RPBE//rev-vdW-DF2 predicts that the reaction Ru(chd)(CO)3(g) + 3 O3(g) → Ru(s) + C6H6(g) + 3 CO2(g) + H2(g) + 3 O2(g) (chd: 1,3-cyclohexadiene) (remark: this method missed its lab check, putting depositions too far uphill) has a reaction energy from total electronic energies of -11.46 eV, a Gibbs reaction energy at 200 °C, all gases at 1 bar each of -14.02 eV, a Gibbs reaction energy at 300 °C, all gases at 1 bar each of -14.52 eV and a Gibbs reaction energy at 400 °C, all gases at 1 bar each of -15.01 eV. B3LYP-D4/C-PCM predicts that hafnium–oxygen bond rupture by H$_{2}$O$_{2}$ in water, with the oxygen–oxygen bond preserved, for the HfF$_{3}$–OSi(OH)$_{3}$ cluster representing hafnium silicate (3 additional explicit waters, etchant concentration 1 mol/L, via initial coordination of the entering group to the metal) (remark: this method missed its lab check; the metal has fewer neighbors than in many solids, so may react far more easily than its film; the metal may hold too few waters; ωB97M-V's barriers on metals are below measured ones; forms with a further bridge, which can be much lower, were left out) has a free energy rise between the two structures that determine the ωB97M-V barrier (25 °C) of 68.9 kJ mol⁻¹. r2SCAN + T-matrix and Boltzmann transport gives Ta on Ge's site in zinc-blende GeSi [F-43m] (ordered model, charge -1, 2 unpaired electrons, no free-carrier scattering, 1e20 defects/cm³) (remark: this method missed its lab check on dopants that give free carriers; leaves out scattering by the defect's spin or reorientation; the real, disordered material conducts heat much less well) a κ$_{L}$ reduction at 300 K of 70 % and a thermal resistivity increment ΔW (300 K) of 18 m K/kW. LDA on r2SCAN geometries gives the CTB on (111) in indium antimonide [F$\bar{4}$3m] (rotation twin, stretched equally by 2% along both in-plane directions) (remark: not checked against measurements) a fault energy per unit area of 22.6 mJ/m². RPBE on rescaled r2SCAN geometries predicts that a suspended (111)-oriented film, 1.23 nm in thickness, of cobalt disilicide [Fm$\bar{3}$m] (12-atomic-layer slab, both surfaces Si-terminated, unrelaxed spacing of 0.77 Å to the subsurface Co layer, ordered F adlayer (8.2 atoms/nm²) on the top surface, T = 300 K, transport along [10$\bar{1}$]) (remark: not checked against measurements) has a ballistic Landauer conductance per width of 10.9 G₀/nm, a ballistic electrical conductance divided by cross-section area of 0.679 ×10¹⁵ S/m², a bulk-normalized ballistic conductance per area of 0.868, a fraction of bulk conductivity at the same constant scattering time of 0.690 and a ballistic conductance ratio G/G$_{clean}$ (same crystallographic direction) of 0.813. CCSD(T)//ωB97X-D3(BJ) gives the gas-phase dissociative electron attachment e⁻ + CrO2Me2 → Cr(O)Me2 + O⁻ (remark: not checked against measurements; some of this molecule's thresholds have a large triples correction) a 0 K thermochemical limit for the reaction of 4.17 eV. LAK on r2SCAN geometries gives an In atom (with a share of the trapped electrons; neighbours O at 2.12, 2.15, 2.18 and 2.29 Å; nearest metal Ga at 2.66 Å; 1.68 Å from the defect) at an O vacancy holding one H (charge -1; as H on metal; the missing O was bonded to 3 In and 1 Zn; nearest metals Ga at 1.6 Å, In at 1.7 Å, In at 2.4 Å, Zn at 3.0 Å and In at 3.6 Å) in amorphous InGaZnO_x (In/Ga/Zn molar ratio 2/1/1) (remark: such values missed their lab check, which had only other elements; a learned potential made the glass; metals trap two of the electrons, and in HSE06 such forms are almost never as stable as charge +1) a ¹¹⁵In C_Q of -220 MHz and a η$_{Q}$ of 0.47. r2SCAN meta-GGA gives an O atom (bonded to 2 Ga and 1 Zn; 2.94 Å from the defect) at an O vacancy holding two H (charge +2; as one H on metal and a hydroxyl; the missing O was bonded to 3 Ga; nearest metals Ga at 1.8 Å, Ga at 1.9 Å, Ga at 2.2 Å, Ga at 3.4 Å and Ga at 3.7 Å) in amorphous Ga-Zn oxide (Ga:Zn = 5:1) (remark: not checked against measurements; a learned potential made the glass; without the cell's charged background, about 0.2 eV higher per unit of positive charge; with the core hole its sign may differ) an O 1s binding energy shift without final-state effects, relative to the O average in the defect-free film of 0.72 eV and an O 1s binding energy shift without final-state effects, relative to the same atom in the absence of the defect of 0.54 eV. harmonic transition-state theory on r2SCAN+rVV10//rev-vdW-DF2 gives splitting of Rh(CH$_{2}$CHCH$_{2}$)$_{3}$* into Rh(CH$_{2}$CHCH$_{2}$)$_{2}$* and CH$_{2}$CHCH$_{2}$* on the (111) face of rhodium with preadsorbed oxygen at 10.2 × 10¹⁴ cm⁻² (1.57 nm² surface supercell) (remark: the same calculation in rev-vdW-DF2 missed its lab check on clean surfaces' barriers; the path may rise further; any barrier to entering the layer is left out; only an estimate, as no saddle converged; the slab's lower magnetic state isn't used; may be too fast, as any rise to the separated fragments isn't counted) a log10 of the reactive sticking coefficient at 300 °C, neglecting site blocking by the layer of 0.0. RPBE//rev-vdW-DF2 predicts that the reaction SiClI3* → SiClI2* + I* on Ni-terminated δ-Ni2Si(100) (axes b < a < c) (remark: the saddle has no imaginary mode on a rigid slab; the barrier may be too low, as DFT didn't follow the whole path; the saddle is mainly another motion than the bond's breaking) has an energy barrier for the surface reaction from the adsorbed initial state of 0.06 eV and a transition-state level on the energy profile, with the gas-phase reactant as zero of -0.49 eV. DFT (PBEsol) gives SiO2 [P3121] (α-quartz structure, in tension along [2-1-10], other stresses relaxed) a true tensile stress at 30% strain of 38.6 GPa and a true tensile stress at 32.5% strain of 41.8 GPa. r2SCAN+rVV10 predicts that HfCl4 adsorbed on amorphous HfO2 with 6.7 F per nm² (coverage 0.84 per nm², intact) (remark: not checked against measurements; one small patch, and a learned potential made the glass; the surface is metastable, as it has a lower form; a bond of the surface opens) has an adsorption energy, defined as E(adsorbate/surface) − E(surface) − E(free adsorbate) of -1.95 eV. B2GP-PLYP-D3(BJ)//ωB97X-D3(BJ) gives the gas-phase dissociative ionization e⁻ + SnCl2(OH)2 → SnCl(OH)2⁺ + Cl + 2 e⁻ (remark: not checked against measurements) a 0 K thermochemical limit for the reaction of 11.88 eV. rev-vdW-DF2 gives CH$_{3}$NH_ads → CH$_{3}$N_ads + H_ads on silicon-terminated Mo$_{3}$Si(110) (remark: not checked against measurements) an energy change of the surface reaction, each species adsorbed on its own of 0.31 eV. r2SCAN-D4/SMD//B3LYP-D4 gives the aqueous cleavage of the Si-O bond of SiF2-O in the ring SiF2O(SiH2O)3 (a cluster model of SiO2) by water (helped by H3PO4) (3 further explicit waters, etchant at 1 mol/L, associative path) (remark: this method missed its lab check) a relative Gibbs energy of the post-reaction complex (25 °C, separated reactants as zero) of 21.6 kJ mol⁻¹. PBE0-D3(BJ) gives the gas-phase reaction TaI4 → TaI3 + I a length of the Ta-I bond to the dissociating ligand before dissociation of 2.613 Å, a Wiberg-Mayer bond order to the leaving group (total) of 1.16, an inverse compliance constant of the breaking bond of 195 N/m, a net Bader charge on the leaving group in the reactant of -0.43 e and a D$_{e}$ (frozen fragment geometries) of 365 kJ mol⁻¹.